Simulation summary

r²SCAN run on Sr2Rh2GeSi (space group P4mm) finished: volume = 25.0 Å³ per atom
LDA run on cubic HfAuZn₂ (space group F4̄3m, no. 216) finished: softest optical mode frequency at q = 0 (negative if unstable) = 119.0 cm⁻¹
HSE run on monoclinic Na₂SnZrS₄ (space group P2/m, no. 10) finished: calculated minimum direct energy gap = 0.486 eV
PET-OMat-S+D3(BJ) (machine-learned potential) run on trigonal Be₃Zn₅S₅Se₃ (space group P3m1, no. 156) finished: ΔEf = -0.81 eV per atom
r²SCAN run on trigonal Cd₅HgSe₄Te₂ (space group P3m1, no. 156), +1.5% axial strain in the [112̄0] direction finished: lattice constant a = 4.436 Å, c lattice constant = 21.70 Å, ρ = 5.924 g/cc, nearest-neighbor distance averaged over all atoms = 2.687 Å, shortest Cd–neighbor distance in the first coordination shell = 2.657 Å, maximum distance from Cd to its first-shell neighbors = 2.841 Å
HSE run on orthorhombic Ga₃AlPAs₃ (space group Amm2, no. 38), biaxially strained by -0.75% in the (001) plane finished: softest optical mode frequency at q = 0 (negative if unstable) = 64.26 cm⁻¹
MACE-MPA-0 (machine-learned potential) run on tetragonal InAl₄N₅ (space group I4̄m2, no. 119) finished: arithmetic mean of the Voigt and Reuss shear moduli = 95.36 GPa, Hill Young's modulus EH = 244.7 GPa, c11 = 351.8 GPa, c12 = 57.57 GPa, c13 = 152.7 GPa, c33 = 263.3 GPa
r²SCAN+D3(BJ) run on monoclinic K₃NaTe₄O₁₀ (space group Pm, no. 6) finished: me* = 1.20 mₑ